First-principles data

r²SCAN gives Al on Zn's site next to Na on Zn's site in wurtzite ZnO in P63mc (charge 0, C1 symmetry, local vibrational mode: the 7th highest of 7, in a phonon gap) a fraction of the mode's kinetic energy localized on the defect's Al atom of 0.28, a fraction of the mode's kinetic energy on one O atom 1.80 Å from the defect Al atom of 0.15, a fraction of the mode's kinetic energy on an O atom 1.79 Å from the defect's Al (larger fraction of 2 such atoms) of 0.08, a fraction of the mode's kinetic energy on an O atom 1.79 Å from the defect's Al (smaller fraction of 2 such atoms) of 0.08, a fraction of the mode's kinetic energy on a nearby Zn atom of 0.06 and a fraction of the mode's kinetic energy on a nearby Na atom of 0.03.
HSE06 on r2SCAN geometries predicts that an O atom (bonded to 2 Ga and 1 Zn; 2.64 Å from the defect) at interstitial H (charge -1; as H on metal; nearest metals Ga at 1.6 Å, In at 2.1 Å, Zn at 2.9 Å, Zn at 3.4 Å and Zn at 3.4 Å) in amorphous 1:2:1 indium-gallium-zinc oxide (remark: such values missed their lab check; a learned potential made the glass; usually not the lowest form at this charge; includes a lasting rearrangement of the glass) has a NQCC C_Q for ¹⁷O of 4.79 MHz.
PBEsol ΔSCF on r2SCAN+rVV10 geometries predicts that an O atom (in a molecule with no bond to the surface; bonded to H and C; accepting an H bond from O, donating an H bond to O) of intact adsorbed 2,2,6,6-tetramethyl-3,5-heptanedione (enol) on hydroxylated α-Al2O3(0001), with 15.3 bridging OH per nm² (coverage 0.73 per nm²) (remark: its lab check passed, but had no case like this) has an O 1s binding energy (referenced to the vacuum level of the adsorbate-free surface, calibrated to one measured line) of 538.07 eV and an oxygen 1s core-electron binding energy shift (ΔCEBE) from the same level in the substrate of 3.73 eV.
r²SCAN predicts that Zn_{Al} in cubic InAl3As4 in P-43m, cubic (an ordered alloy) has a number of unpaired electrons in the 0 charge state of 1, a number of unpaired electrons in the -1 charge state of 0.0 and an on-site magnetic moment of Zn in the 0 charge state, integrated over the PAW sphere of 0.03 μ_B.